Calculated properties

Q: What does r²SCAN+rVV10 give for W$_2$N (space group R-3m)?
A: The energy of formation is -0.18 eV per atom.
In experiments on W2N (Fm-3m), the formation enthalpy is -71.9 kJ/mol.

Q: What does LDA give for Fe$_4$Sb$_2$TeSe (space group P-6m2) (m/n superlattice, m = 1, n = 1)?
A: The net moment is 0.63 μB per atom.

Q: What does PBEsol give for In$_4$Al$_2$PNSb$_4$ (space group P-4m2) (m/n superlattice, m = 2, n = 2)?
A: The density is 5.308 g/cm³, the mean distance to the nearest neighbour is 2.537 Å, the lattice constant a is 4.260 Å, the lattice constant c is 36.03 Å, the mean distance from N to its 4 nearest neighbours is 2.318 Å and the mean distance from P to its 4 nearest neighbours is 2.568 Å.

Q: What does HSEsol give for a two-dimensional structure of InSe (two monolayers in the same orientation, selenium above selenium)?
A: The ionization potential is 6.26 eV.

Q: What does AM05 give for Cd$_2$SeTe (space group P-4m2)?
A: The mean electron mass is 0.05 electron masses.

Q: What does PET-OMAD-S (machine-learned potential) give for ZrVRe (space group Imma)?
A: The elastic Debye temperature is 261.9 K.

Task: estimate the LDA result for NaLiTaNbO6 (space group R3) (1 + 1 superlattice).
Answer: hole mass (harmonic mean over directions) 2.474 m_e

Q: What does PBE+D3(BJ) give for a sheet of PtTe2 (two layers, parallel, Te over Te)?
A: The ionization potential is 4.45 eV.

Task: estimate the r2SCAN result for VO$_2$(R).
Answer: density of states within about 0.4 eV of the Fermi level 0.445 states/eV per atom, spin polarisation near the Fermi level 99.97 % and largest spin moment on one atom 0.915 μB

Q: What does PBE+D3(BJ) give for a two-dimensional structure of BiSbSe$_2$Te (two monolayers stacked with a 180° twist, selenium above selenium)?
A: The binding energy of the two layers is 0.215 J/m².

Task: estimate the PBE+D3(BJ) result for a two-dimensional structure of ZrSSe (two monolayers stacked with a 180° twist, selenium above sulfur).
Answer: lattice constant a 3.691 Å, mean distance to the nearest neighbour 2.598 Å, height between the outermost atoms 9.508 Å and spacing of the two layers' centres 6.459 Å

Q: What does HSE06 give for a two-dimensional structure of InGaS$_2$ (two monolayers stacked with a 180° twist, sulfur above sulfur) (remark: doubtful)?
A: The ionization potential is 6.95 eV.

Task: estimate the rev-vdW-DF2 result for a two-dimensional structure of CoBr$_2$ (untwisted bilayer, Br over a subsurface Br site of the other layer).
Answer: lattice constant a 3.682 Å, mean distance to the nearest neighbour 2.567 Å, height between the outermost atoms 8.965 Å and spacing of the two layers' centres 6.086 Å

Q: What does PBE+D3(BJ) give for a two-dimensional structure of SbBiSeTe$_2$ (two monolayers in the same orientation, tellurium above tellurium) (remark: doubtful)?
A: The ionization potential is 4.91 eV.

Task: estimate the PBE result for In$_3$Ga$_3$P$_5$As (space group Cm) (m/n superlattice, m = 1, n = 1) (remark: doubtful: it includes the strain energy of another functional's geometry).
Answer: energy of formation -0.29 eV per atom

Task: estimate the PBE+D3(BJ) result for a two-dimensional structure of GaSe (two monolayers in the same orientation, selenium above selenium).
Answer: electron affinity 3.92 eV

Q: What does HSE06@PBE give for a two-dimensional structure of SnBiSbTe$_4$ (remark: doubtful)?
A: The ionization potential is 5.00 eV.

Task: estimate the r²SCAN+rVV10 result for a two-dimensional structure of SnSTe (parallel-stacked bilayer, Te on top of Sn) (remark: doubtful).
Answer: work function 5.77 eV

Q: What does PET-MAD-S 1.6 (machine-learned potential) give for VWSi$_2$C$_4$ (space group P3m1) (m/n superlattice, m = 1, n = 1)?
A: The elastic Debye temperature is 598.7 K.

Q: What does MACE-MPA-0 (machine-learned potential) give for PdRuCo8 (space group P2/m) (1 + 1 superlattice)?
A: The bulk modulus is 195 GPa.

Task: estimate the SevenNet-l3i5 (machine-learned potential) result for Y$_4$AlInN$_6$ (space group Pmmm) (m/n superlattice, m = 1, n = 1).
Answer: volume 13.6 Å³ per atom

Q: What does HSE06@PBE give for YLuO$_3$ (space group P3m1) (m/n superlattice, m = 3, n = 3)?
A: The calculated band gap is 5.93 eV.

Q: What does HSE06@PBE give for a sheet of Ga2TeSe (two layers, turned 180°, Se over a hollow)?
A: The calculated smallest direct gap is 1.568 eV.

Q: What does SCAN give for cubic Laves phase HfV$_2$?
A: The density of states within about 0.4 eV of the Fermi level is 2.050 states/eV per atom.

Task: estimate the PBE result for Ru$_4$Ir$_2$CoNi (space group Pmmn) (m/n superlattice, m = 2, n = 2).
Answer: mean distance from Ni to its 12 nearest neighbours 2.664 Å

Task: estimate the PBE+D3(BJ) result for a sheet of In2GaSe4 (two layers, parallel, Se over Se).
Answer: density of states within about 0.2 eV of the Fermi level 0.441 states/eV per atom and binding energy of the two layers 0.183 J/m²

Q: What does PBEsol give for Al$_4$N$_2$PAs (space group Pm)?
A: The density is 3.256 g/cm³, the mean distance to the nearest neighbour is 2.035 Å, the lattice constant a is 5.854 Å, the lattice constant b is 3.475 Å, the lattice constant c is 6.063 Å and the β of the conventional cell is 90.04 °.

Task: estimate the SevenNet-l3i5 (machine-learned potential) result for MoAlN$_2$ (space group P3m1).
Answer: bulk modulus 220 GPa

Q: What does HSE06 give for KLaTi$_2$O$_6$ (space group Pmm2)?
A: The calculated band gap is 3.34 eV.

Q: What does WC give for CuPt-ordered Ga2PAs (space group R3m)?
A: The energy of formation is -0.35 eV per atom.

Task: estimate the PBE result for MgZnSn$_2$Se$_4$ (space group Pm) (m/n superlattice, m = 1, n = 1) (remark: doubtful: it includes the strain energy of another functional's geometry).
Answer: energy of formation -0.58 eV per atom

Q: What does PBE give for a two-dimensional structure of SnBiSbS$_4$ (parallel-stacked bilayer, S on top of Sb) (remark: doubtful)?
A: The electron affinity is 5.14 eV.